First-principles data

[r2SCAN] alpha-titanium, In_Ti defect (remark: the same calculation in PBEsol missed its lab check): relaxation volume ΔV_rel = 3.7 Å^3, dE_f/dε for biaxial strain in the (001) plane, tension positive = 1 meV/%, strain derivative of the defect formation energy under uniaxial tension along [100] = 0 meV/%
[PBEsol] rock-salt zirconium nitride, Sb_Zr defect (remark: not checked against measurements): relaxation volume ΔV_rel = 5.3 Å^3, dE_f/dε for biaxial strain in the (001) plane, tension positive = -144 meV/%, strain derivative of the defect formation energy under uniaxial tension along [100] = -60 meV/%
[HSE06] theta-Al2O3 in C2/m, F on O's site next to interstitial H, in its lowest form at each charge (remark: not checked against measurements): trace of the relaxation volume tensor for q = -2, EF at the VBM = 10.9 Å^3, ΔV_rel (q = -2, EF = EC) = -3.7 Å^3, strain derivative of the defect formation energy, dE_f/dε, for biaxial tension in the (001) plane, q = -2, EF at the VBM = -190 meV/%, linear coefficient of E_f(ε) for uniaxial stress in the [100] direction, ε > 0 in tension, charge state -2, εF at the VBM = -67 meV/%
[r2SCAN] TiSi2 in Fddd, Re on Si's site, with a the shortest axis and c the longest: relaxation volume V_rel calculated with a supercell of 192 lattice sites = 4.1 Å^3, d_min(defect–Ti) = 2.56 Å, distance of the Re defect atom from the centre of its site = 0.27 Å, Bader charge of the Re defect atom = -0.88 e
[r2SCAN] fluorite-type cobalt disilicide, Sb_Si defect (remark: not checked against measurements): relaxation volume ΔV_rel = 9.9 Å^3, dE_f/dε for biaxial strain in the (001) plane, tension positive = -97 meV/%, strain derivative of the defect formation energy under uniaxial tension along [100] = -30 meV/%
[r2SCAN] diamond-cubic germanium in Fd3̄m, no. 227, Fᵢ defect, energetically preferred configuration in each charge state: trace of the relaxation volume tensor for q = -1, EF at the VBM = 6.2 Å^3, ΔV_rel (q = -1, EF = EC) = -1.2 Å^3, strain derivative of the defect formation energy, dE_f/dε, for biaxial tension in the (001) plane, q = -1, EF at the VBM = -36 meV/%, linear coefficient of E_f(ε) for uniaxial stress in the [110] direction, ε > 0 in tension, charge state -1, εF at the VBM = -18 meV/%
[DD-r2SCAN] zinc-blende Si₀.₅Ge₀.₅, Cr_Si defect, atomically ordered alloy, global-minimum geometry for each charge state q (remark: not checked against measurements): relaxation volume in charge state 0 = 4.7 Å^3, rate of change of formation energy with (001) in-plane biaxial tensile strain at charge 0 = -33 meV/%, ∂E_form/∂ε for [110] uniaxial loading with free lateral relaxation, tensile strain positive, charge 0 = -16 meV/%
[DD-r2SCAN] bixbyite indium oxide in Ia3̄, no. 206, F_O–C_O center, energetically preferred configuration in each charge state (remark: not checked against measurements): trace of the relaxation volume tensor for q = +1, EF at the VBM = 6.7 Å^3, ΔV_rel (q = +1, EF = EC) = 12.4 Å^3, biaxial strain coefficient of the defect formation energy ((001) plane, tensile positive), lowest value over all orientations, charge state +1, Fermi energy at the valence-band edge = -185 meV/%, biaxial strain coefficient of the defect formation energy ((001) plane, tensile positive), highest value over all orientations, charge state +1, Fermi energy at the valence-band edge = 99 meV/%, strain derivative of the defect formation energy for uniaxial stress along [110] (tensile strain positive), charge state +1, EF at the VBM, minimum over defect orientations = -118 meV/%, formation energy change per unit tensile strain under [110] uniaxial stress, highest value over orientations, q = +1, EF at the valence band maximum = 69 meV/%